Simulation summary

| crystal | space group | theory | inverse screening radius [Å⁻¹] |
|---|---|---|---|
| Al2O6SrTh | P4/mmm, #123 | a fit to the RPA's screening (on r²SCAN's bands) | 1.51 |
| BiCuO2 | C2/c, #15 | a fit to the RPA's screening (on r²SCAN's bands) | 1.24 |
| AgCdCuSe4Si | I-4, #82 | a fit to the RPA's screening (on r²SCAN's bands) | 1.22 |
| As15BiGa16 | I-43m, #217 | a fit to the RPA's screening (on r²SCAN's bands) | 1.18 |
| ZnSnP2 | Cm | a fit to the RPA's screening (on r²SCAN's bands) | 1.22 |
| Rb2Ge2S5 | C2/c | a fit to the RPA's screening (on r²SCAN's bands) | 1.20 |
| hexagonal Ga2S3 | - | a fit to the RPA's screening (on r²SCAN's bands) | 1.24 |
| F4HfMgO2Rb2 | P4/mmm, #123 | a fit to the RPA's screening (on r²SCAN's bands) | 1.42 |
| LaO14P2Sb3 | R-3m, #166 | a fit to the RPA's screening (on r²SCAN's bands) | 1.36 |
| CdHgInO14Ta3Tl2 | C2/m, #12 | a fit to the RPA's screening (on r²SCAN's bands) | 1.37 |
| BaLuHO2 | P3221 | a fit to the RPA's screening (on r²SCAN's bands) | 1.36 |
| GeS2 | I-42d | a fit to the RPA's screening (on r²SCAN's bands) | 1.21 |
| CuLuO2 | P6_3/mmc, #194 | a fit to the RPA's screening (on r²SCAN's bands) | 1.37 |
| BaKO6TaZr | F-43m, #216 | a fit to the RPA's screening (on r²SCAN's bands) | 1.41 |
| Cs4Cu2Ga2Li4S3Se5 | P1, #1 | a fit to the RPA's screening (on r²SCAN's bands) | 1.20 |
| TaAsO4 | Pna21 | a fit to the RPA's screening (on r²SCAN's bands) | 1.34 |